Computed values

1. gamma-TiCu [P4/nmm, No. 129], (001)-oriented surface, 11.7 Å slab: DFT-LDA electronic DOS in a window of about ±0.2 eV centered on the Fermi energy 1.061 states/eV per atom
2. Ge1 Si1 Ti1 [Fdd2, No. 43]: r2SCAN meta-GGA electronic DOS in a window of about ±0.2 eV centered on the Fermi energy 0.342 states/eV per atom